Simulation summary

Calculations on HgZnF3 (mercury zinc fluoride) (space group P-31m) with r²SCAN yield a Fröhlich coupling α of the electrons of 3.11, a binding of the electrons' large polaron of 120.4 meV, a Fröhlich coupling α of the holes of 5.78, a mean energy of the longitudinal polar phonons of 37 meV, an electronic permittivity behind the polarons of 2.81 and a static permittivity behind the polarons of 7.9.
Calculations on Li10Ni2Mn3O15 (space group C2/m) with harmonic phonons (r²SCAN+U, with PBEsol+U's Born charges) yield a lowest optical phonon at Γ (negative if imaginary) by r2SCAN+U of 64 cm⁻¹, a highest phonon at Γ without the LO shift by r2SCAN+U of 722 cm⁻¹, a lowest phonon among the waves that double the cell (negative if imaginary) by r2SCAN+U of 31 cm⁻¹, a most imaginary phonon (negative, or 0 if there is none) by r2SCAN+U of 0 cm⁻¹, a top of the phonon spectrum by r2SCAN+U of 730 cm⁻¹ and a mean phonon frequency by r2SCAN+U of 422 cm⁻¹.
Calculations on LaI2 (space group I4/mmm) with r²SCAN yield a plasma energy in r2SCAN of 2.35 eV, a resistivity at 300 K of a square wire 8 nm wide in r2SCAN of 59.5 μΩ cm, a phonon-limited resistivity at 77 K by Ziman's formula in r2SCAN of 13.95 μΩ cm, a rise of the phonon-limited resistivity with temperature at 300 K in r2SCAN of 0.34 % per K, a Drude lifetime of the electrons at 300 K in r2SCAN of 13.4 fs and a ratio of the highest to the lowest resistivity by direction in r2SCAN of 24.33.
Calculations on grumiplucite (Bi2HgS4) (space group C2/m) with r²SCAN+rVV10 yield an energy of formation of -0.40 eV per atom.
Calculations on ZnC8 (zinc carbide) (space group P-3m1) with r²SCAN+rVV10 yield a density of 3.04 g/cm³, a cohesive energy of 7.00 eV/atom and a states at Fermi level of 0.059 per eV per atom.
Calculations on Na2Hf2CBi2 (space group I4/mmm) with HSE06 with spin-orbit coupling yield a band gap by HSE06 with spin-orbit coupling of 0.00 eV.
Calculations on intermetallic La3Th (space group Pm-3m) with GGA-PBEsol yield a net moment of 0.00 μB per atom.
Calculations on CeTh2O6 (cerium thorium oxide) (space group I4/mmm) with r²SCAN+rVV10 yield an energy of formation of -4.08 eV per atom.
Calculations on BaNbO2N (space group Ima2) with HSE yield a theoretical least direct gap of 1.02 eV, a density of 6.65 g/cm³ and an energy above competing phases of 36 meV/atom.
Calculations on Zn(CN)(NH2) (space group Pmc2_1) with r²SCAN+rVV10 yield an energy of formation of -0.18 eV per atom.
With r²SCAN+rVV10, we obtain for CsAsH2 (space group P4/mbm) a density of 3.81 g/cm³, an energy above competing phases of -21 meV/atom and a cohesive energy of 2.47 eV/atom.
With Boltzmann equation in PET-MAD, on a structure that the potential relaxed and DFT didn't, we obtain for TlLaSe2 (thallium lanthanum selenide) (space group R-3m) (temperature: 300) a share of the lattice thermal conductivity that is tunnelling between modes at 300 K by the Boltzmann equation in a learned potential of 7 %, a share of the heat-carrying phonons' scattering that is by four-phonon collisions at 300 K by the Boltzmann equation in a learned potential of 22 % and a free path beyond which half of the heat is carried at 300 K by the Boltzmann equation in a learned potential of 3.8 nm.